formula, case, theory, remark, reactant adsorption energy before reaction (negative means binding) [eV], energy change from the separated reactants to the product [eV]
dimer-reconstructed Si(100)-(2×1) surface with each dimer atom capped by one H, "etch step (*Si)2Si(OH)2 + HF(g) → (*Si)SiF(OH)2 + *SiH (HF breaking the Si-Si back bond; once the site has reacted with 1 H2O), 1.18 nm^2 surface supercell", r²SCAN+rVV10, not checked against measurements, -0.45, -1.32